DFT results

Calculations on monoclinic Na2 O6 Sn1 Te1 (P2_1/c) with r2SCAN yield a mean electron effective mass of 0.49 m_e.
With r2SCAN, we obtain for tetragonal Ca1 Co1 N1 (P4/mmm) a mean electron effective mass of 0.45 m_e.
Calculations on TiCrRuAl (F-43m) with r2SCAN yield a mean electron effective mass of 0.88 m_e.
With r²SCAN+U, we obtain for monoclinic Co1 Li2 O3 (C2/m) a mean electron effective mass of 7.60 m_e.
With r²SCAN+U+rVV10, we obtain for monoclinic Cl6 Ti1 Tl1 V1 (C2/c) a mean electron effective mass of 18.00 m_e.
Calculations on monoclinic C2 Lu1 Na1 O6 (C2/c) with r2SCAN yield a mean electron effective mass of 1.40 m_e.
Calculations on orthorhombic H2 Si1 Sr3 (Cmcm) with r²SCAN+rVV10 yield a mean electron effective mass of 0.28 m_e.
With r2SCAN, we obtain for RbTl3(SeO4)2 (P-3m1) a mean electron effective mass of 0.50 m_e.
With r²SCAN+rVV10, we obtain for rhombohedral Ag1 K3 S2 (R-3c) a mean electron effective mass of 0.45 m_e.
With r2SCAN, we obtain for orthorhombic B2 Cl2 Er2 O5 (Pbam) a mean electron effective mass of 1.40 m_e.
Calculations on triclinic Cs1 H7 P4 (P1) with r2SCAN yield a mean electron effective mass of 0.68 m_e.
Calculations on trigonal Cl6 Ho1 In1 Sr1 (P-31c) with r²SCAN+rVV10 yield a mean electron effective mass of 1.70 m_e.
Calculations on trigonal Cs1 Li1 O4 Se1 (P31c) with r2SCAN yield a mean electron effective mass of 0.66 m_e.
With r2SCAN, we obtain for monoclinic Cu4 Dy4 Rb2 S9 (C2/m) a mean electron effective mass of 0.69 m_e.
Calculations on triclinic C3H11NO7P2Zn (P-1) with r²SCAN+rVV10 yield a mean electron effective mass of 0.71 m_e.
Calculations on tetragonal ordered AgIn0.5Ga0.5S2 (I-4) with r2SCAN yield a mean electron effective mass of 0.17 m_e.
With r²SCAN+rVV10, we obtain for tetragonal Al5 Cu1 Te8 (P-42m) a mean electron effective mass of 0.48 m_e.
Calculations on orthorhombic In2 Mn1 O8 Te1 (Cmmm) with r²SCAN+U yield a mean electron effective mass of 4.80 m_e.
Calculations on double perovskite Ba2NiWO6 with r²SCAN+U yield a mean electron effective mass of 2.10 m_e.
Calculations on orthorhombic F5 Rb2 Sb1 (Cmcm) with r2SCAN yield a mean electron effective mass of 1.10 m_e.
With r²SCAN+U, we obtain for orthorhombic Co1 Cs2 O3 (Cmce) a mean electron effective mass of 14.00 m_e.
Calculations on trigonal Hg2 S2 Zr1 (P-3m1) with r²SCAN+rVV10 yield a mean electron effective mass of 0.44 m_e.
With r2SCAN, we obtain for monoclinic I1 K2 O6 Rb3 (C2/m) a mean electron effective mass of 0.49 m_e.
Calculations on orthorhombic Ag1 Hg1 I1 S1 (Pmma) with r²SCAN+rVV10 yield a mean electron effective mass of 0.30 m_e.
With r²SCAN+rVV10, we obtain for monoclinic Ba2 La1 Se4 Tl1 (P2/m) a mean electron effective mass of 0.53 m_e.
With r2SCAN, we obtain for orthorhombic F6 Hg1 Sr2 (Immm) a mean electron effective mass of 0.76 m_e.
Calculations on monoclinic O13 Rb2 Ti6 (C2/m) with r2SCAN yield a mean electron effective mass of 6.00 m_e.
Calculations on monoclinic C8H14MgN4O8 (P2_1/c) with r²SCAN+rVV10 yield a mean electron effective mass of 36.00 m_e.
With r²SCAN+rVV10, we obtain for triclinic C7H7LaN2O8 (P-1) a mean electron effective mass of 6.50 m_e.
Calculations on monoclinic Ca1 Cl5 Mn1 Rb1 (C2/c) with r²SCAN+U+rVV10 yield a mean electron effective mass of 0.87 m_e.
With r2SCAN, we obtain for orthorhombic Ba1 O1 Se1 Zn1 (Cmcm) a mean electron effective mass of 0.27 m_e.
Calculations on argyrodite Ag8GeS6 with r2SCAN yield a mean electron effective mass of 0.22 m_e.